DFT results

Compound, Space group, Theory, Remark, Magnetization M [Bohr magnetons per atom]
Rb2ThO3 (rubidium thorium oxide), Immm, r2SCAN+rVV10, -, 0.00
NaAl2SnP3, R3m, r2SCAN+rVV10, -, 0.00
CrV5F24 (chromium vanadium fluoride), P2, r2SCAN+rVV10, the magnetic order is undecided, 0.00
Bi2B3Br3, I4/mcm, r2SCAN+rVV10, -, 0.00
Hf2Zr2WC5, P63/mmc, DFT (PBEsol), -, 0.00
ScRhGe (scandium rhodium germanide), Ima2, DFT (r2SCAN), -, 0.00
La3Ag3Sb4 (lanthanum silver antimonide), I-43d, r2SCAN+rVV10, -, 0.00
Ca2Ni17, R-3m, DFT (r2SCAN), -, 0.54
PdGaTe4, P2/m, r2SCAN+rVV10, -, 0.00
LaW2Si2C, P4/mmm, DFT (r2SCAN), -, 0.00
NiPd3 intermetallic, P4/nmm, DFT (r2SCAN), -, 0.46
K3Au4Te4 (potassium gold telluride), Pbam, DFT (r2SCAN), -, 0.00
ordered Na0.125Li1.875O, R3m, DFT (r2SCAN), -, 0.00
Ni4Ga3Sb (nickel gallium antimonide), R3, r2SCAN+rVV10, -, 0.00
MnCoPd2 intermetallic, Fm-3m, DFT (r2SCAN), -, 0.63
Nb3MoTe6OF23, P1, r2SCAN+rVV10, -, 0.00
Mn3FeAl4 intermetallic, P4/mmm, DFT (r2SCAN), -, 0.07
Zr31RuO64 (zirconium ruthenium oxide), P-42m, DFT (r2SCAN), -, 0.00
(NH4)2ThW6(S2)6(S6)S2Br8Cl6, P-1, HSE06+D3, -, 0.00
Au3InSn intermetallic, Pmmn, DFT (r2SCAN), -, 0.00
Pd4AgTl3 intermetallic, P4/mmm, DFT (r2SCAN), -, 0.00
Co2Zn intermetallic, P21/m, DFT (r2SCAN), -, 1.13
Mo6Co5Si2, C2/m, DFT (r2SCAN), -, 0.00
V4CoNi3Cu4 intermetallic, P-1, DFT (r2SCAN), -, 0.00